crystal, symmetry, system, theory, remark, result, experiment
KMgSbCl6(11-20), P312, 6.7 Å thick layer, DFT-HSE06, -, conduction band minimum below the vacuum level 3.12 eV, -
WSi, P4/nmm, -, DFT-r2SCAN, -, density of electronic states g(E) within roughly 0.4 eV on either side of the Fermi level 0.263 states/eV per atom, -
CoZnSnO4, Imma, "neutral Zn antisite on the Co site, cell size N_atoms = 28", HISS, -, total spin magnetic moment of the cell 9 Bohr magnetons; highest spin magnetic moment among all atomic sites 2.699 Bohr magnetons, -
InGaZnO4 (indium gallium zinc oxide), R3m, "Br-for-O substitution (next to 3 Ga), substitution level 1/28", DFT-HSE06, doubtful: it includes the strain energy of another functional's geometry, substitution energy 6.34 eV, -
TiRhPtAu, I-4m2, -, DFT-r2SCAN, -, formation energy per atom -0.65 eV/atom, -
PtPd12In3, P4/mmm, "Ag-for-In substitution (site 1 of 2), substitution level 1/6", mBEEF, -, substitution energy 1.91 eV, -
D019 Mg3Y, -, -, HISS, -, density of electronic states g(E) within roughly 0.4 eV on either side of the Fermi level 0.590 states/eV per atom, -
Ca2PdIn, P4/mmm, "neutral H interstitial, 32-atom cell, from the pure elements", DFT-r2SCAN, -, energy of formation -0.42 eV, -
MgInSnBi, -, "(110) thin film, thickness ≈ 7 Å, indices referred to the ordered cell, Tl substituted for the outermost In", DFT-PBEsol, -, vacuum work function 4.00 eV, -
Rb2TcF6, P-3m1, "neutral vacant Rb site, cell size N_atoms = 27", DFT-r2SCAN, -, mean outward displacement of first-shell atoms from the defect site 0.057 Å; greatest distance moved by any host atom 0.131 Å, -
Mg2La8Ag4ZnCu, P2/m, -, DFT-r2SCAN, doubtful: the cell and its end members may not have kept one structure, alloy formation enthalpy from the R-3m parent compounds MgLa4Ag2Zn and MgLa4Ag2Cu -2.071 meV/atom, -
La2Pt3AgSi4, P-4m2, "neutral Si antisite on the Pt site (5-fold site), supercell size: 40 atoms, reference: pure elements", MACE-MPA-0 (machine-learned potential), -, energy of formation 1.71 eV, -
FrSeO2F, P21/m, "(010) surface, 9.9 Å film", r2SCAN+D3(BJ)-ATM, -, E_surf 0.26 J/m², -
Cr2Pd3Pt5, Pm, -, DFT-r2SCAN, not the ground state, VRH Poisson's ratio 0.361; vL (polycrystal) 4.335 km s⁻¹; polycrystalline shear wave velocity 2.020 km s⁻¹; θD^el 275.0 K, -
YCu2As2, P-3m1, "(11-20) surface, 4.0 Å film", DFT-HSE06, doubtful: it includes the strain energy of another functional's geometry, E_surf 0.82 J/m², -
Al2Ti2GeO9, C2/m, "N-for-O substitution (site 1 of 7), substitution level 1/18", HISS, -, computed largest gap near EF 4.011 eV; computed energy of the lowest unoccupied state relative to the highest occupied state 4.011 eV; total spin magnetic moment of the cell 1 Bohr magnetons; highest spin magnetic moment among all atomic sites 0.673 Bohr magnetons, -
Rb2KAt3(11-20), P-3m1, 10.4 Å thick layer, DFT-PBEsol, -, conduction band minimum below the vacuum level 2.31 eV, -
Sc2S3 (discandium trisulfide), Fddd, "(010) face, 7.7 Å thick layer", HISS, -, computed band gap 2.63 eV, bulk Sc2S3 (Fddd): band gap 2.8 eV
UV2O6, C2/m, -, DFT-HSE06, -, net magnetization 0.44 Bohr magnetons per atom, -
BeHgS2, Pmn21, -, r2SCAN+SOC, doubtful: it includes the strain energy of another functional's geometry, formation energy per atom -0.68 eV/atom, -
Ba2Zn2PAsO, Cm, "(010) surface, 10.1 Å film", DFT-r2SCAN, -, ionization potential (IP) 3.88 eV, -
TaIr2Cu, P4/mmm, "neutral vacant Cu site, cell size N_atoms = 32", DFT-r2SCAN, -, mean outward displacement of first-shell atoms from the defect site -0.025 Å; greatest distance moved by any host atom 0.069 Å, -
Hg3S2Se, P3m1, "(11-20) surface, 6.3 Å film", HSEsol+SOC, -, conduction band minimum below the vacuum level 4.47 eV, -
Ti7VC2N6, P1, -, SOGGA, -, density of electronic states g(E) within roughly 0.4 eV on either side of the Fermi level 0.405 states/eV per atom, -
Ti3MoSi4, Pmmm, "Re-for-Mo substitution, substitution level 1/4", rMS-RPBEl, doubtful: it includes the strain energy of another functional's geometry, substitution energy 0.56 eV, -
AgSn2GeAs4, I-42m, "neutral Ge antisite on the Sn site, supercell size: 32 atoms, reference: pure elements", DFT-HSE06, doubtful: it includes the strain energy of another functional's geometry, energy of formation 0.18 eV, -
Hg2Zn4S3Se3, P1, "neutral S self-interstitial, cell size N_atoms = 24", DFT-r2SCAN, -, computed largest gap near EF 0.919 eV; computed energy of the lowest unoccupied state relative to the highest occupied state 0.919 eV, -
LaCuIrGe2, I-4m2, "(100) surface, 4.2 Å film", r2SCAN+SOC, -, vacuum work function 3.82 eV, -
K2MnH6, Fm-3m, -, DFT-r2SCAN, -, electron effective mass 2.23 mₑ, -
Y2PtGa2(010), C2/m, 8.5 Å thick layer, r2SCAN+D3(BJ), "doubtful: the cells may differ in a second way, such as a distortion that only some of them made, so their differences needn't come from the stated change", vacuum work function 3.81 eV, -
CuPtSb, F-43m, "(110) surface, 10.7 Å film", PET-OMAD-S (machine-learned potential), -, E_surf 0.98 J/m², -
ordered BaGa0.5Al0.5, R3m, -, DFT-r2SCAN, -, length of lattice vector a 4.498 Å; unit-cell parameter c 27.83 Å, -